Simulation summary

According to r²SCAN, 2H-S2Sn (temperature: 600, doping: 20) has a conductivity effective mass at an electron concentration of 10²⁰ cm⁻³ and 600 K of 0.57 mₑ, an n-type Fermi surface complexity factor N_v*K* at 10²⁰ cm⁻³ and 600 K of 6.7, a best-axis power factor S²σ at optimal electron doping at 600 K for a relaxation time of 10 fs of 80.8 μW/(cm K²), a hole conductivity effective mass m*_c (p = 10²⁰ cm⁻³, T = 600 K) of 1.72 mₑ, a p-type Fermi surface complexity factor N_v*K* at 10²⁰ cm⁻³ and 600 K of 7.9 and a doping-optimized p-type power factor along the most favorable axis at 600 K for a 10 fs scattering time of 100.6 μW/(cm K²).
According to r²SCAN, α-GaGeTe (temperature: 600, doping: 20) has a conductivity effective mass at an electron concentration of 10²⁰ cm⁻³ and 600 K of 0.25 mₑ, an n-type Fermi surface complexity factor N_v*K* at 10²⁰ cm⁻³ and 600 K of 7.1, a best-axis power factor S²σ at optimal electron doping at 600 K for a relaxation time of 10 fs of 45.6 μW/(cm K²), a hole conductivity effective mass m*_c (p = 10²⁰ cm⁻³, T = 600 K) of 0.34 mₑ, a p-type Fermi surface complexity factor N_v*K* at 10²⁰ cm⁻³ and 600 K of 1.1 and a doping-optimized p-type power factor along the most favorable axis at 600 K for a 10 fs scattering time of 15.8 μW/(cm K²).